First-principles data

According to rev-vdW-DF2, Ru(C6H6)(chd) adsorbed on Ru(10-15) precovered with 5.9 NH per nm² (1.69 nm² cell, chd: 1,3-cyclohexadiene) (remark: the layer rearranges into a higher form than its reference, and a lower one may exist; the search may have missed a lower arrangement of the layer) has a shortest bond between an Ru atom of the adsorbate and an Ru atom of the surface of 2.57 Å, a smallest bond length between C of the adsorbate and Ru of the surface of 2.17 Å, a length of the longest Ru-C bond within the adsorbed species of 2.29 Å and a length of the longest C-C bond within the adsorbed species of 1.54 Å.